| formula | system | theory | remark | result |
|---|---|---|---|---|
| alpha-quartz SiO2 | Al-C pair (Al_Si–C_Si), charge 0, C1 symmetry, local vibrational mode: the 2nd highest of 2 | RPBE at r2SCAN's lattice | its lab check passed, but had no case like this | vibrational frequency in the harmonic approximation 1354 cm-1 |
| dimerized Si(100) slab (2×1 reconstruction, one terminal H per dimer atom) | band of the bend of SiH bonded to three Si (mixed with the symmetric Si-C stretch of CH3 bonded to Si; 3 modes per cell) at the reacting site after the step Si-H* + SiMe3Cl → Si-SiMe3* + HCl, computational cell 1.2 nm² in area | rev-vdW-DF2 | the product may have lower forms | intensity-weighted band center in the harmonic approximation 586 cm-1 |